Crystal	Symmetry	Functional	Result
Nb<sub>7</sub>Hf<sub>2</sub>	C2/m	HSE06	E<sub>f</sub> 0.07 eV/atom
ordered Na<sub>0.5</sub>Li<sub>0.5</sub>HS	C2	PBEsol+D3(BJ)	hole effective mass (harmonic mean over directions) 1.548 m₀